## vacancy on an As site with O incorporated, near the interface of Al2O3 on In0.5Ga0.5As(001) with As termination, interface 1 (Al2O3 on the upper As-terminated In0.5Ga0.5As(001) face), 1.1 Å into the In0.5Ga0.5As
r2SCAN meta-GGA results
remark: one site in one model; shallow levels aren't counted
charge state with the lowest formation energy at every Fermi level in the In0.5Ga0.5As gap: 1 e